crystal & system & method & remark & E_a from the adsorbed state [eV] & ΔE_TS with reactants at infinite separation as reference [eV] & reverse reaction barrier relative to the adsorbed product state [eV] & overall barrier height, largest energy difference between any state and a later, higher one, counting desorption [eV] \\
\hline
α-cristobalite SiO2(101) with 4.9 single silanols per nm² & reaction O-Hf(C5H5)(NMe2)2* + H2O + H2O → O-Hf(C5H5)(NMe2)(OH)* + HNMe2 + H2O (co-reactant's ligand exchange; following O-H* + HfCp(NMe2)3 → O-Hf(C5H5)(NMe2)2* + HNMe2; the grafted Hf is bonded to one O of the surface), 1.63 nm² cell & rev-vdW-DF2//r²SCAN+rVV10 & r2SCAN+rVV10 missed its lab check on barriers & 0.04 & -0.46 & 0.81 & 0.76 \\